{"compound": "a free-standing (-101) film of 8 cation layers cut from monoclinic (P21/c) ZrO2", "system": "with 4 H2O taken up on each face per 35 Å² cell", "method": "LDA on r2SCAN+rVV10 geometries", "remark": "not checked against measurements", "energy relative to the bulk monoclinic (P21/c) phase and free H2O at 0 K [meV per cation]": -299.5}
{"compound": "freestanding HfO2 membrane with (010) faces and 6 cation layers, derived from the antipolar orthorhombic Pbca polymorph", "system": "indexed on a 10.0 × 5.2 × 5.0 Å cell, with 2 H2O taken up on each face per 50 Å² cell", "method": "r2SCAN+rVV10", "remark": "not checked against measurements", "energy relative to the bulk monoclinic (P21/c) phase and free H2O at 0 K [meV per cation]": 180.7, "energy of the crystal that it was cut from relative to the bulk monoclinic (P21/c) phase [meV per cation]": 24.0}
{"compound": "vacuum-separated Hf0.5Zr0.5O2 (001) slab containing 6 cation planes and constructed from the nonpolar orthorhombic structure (space group Pbcn)", "system": "indexed on a 5.0 × 5.7 × 5.2 Å cell, Hf and Zr in alternate planes, with 2 H2O taken up on each face per 28 Å² cell", "method": "PBEsol on r2SCAN+rVV10 geometries", "remark": "not checked against measurements", "energy relative to the bulk monoclinic (P21/c) phase and free H2O at 0 K [meV per cation]": 56.4, "energy of the crystal that it was cut from relative to the bulk monoclinic (P21/c) phase [meV per cation]": 146.6}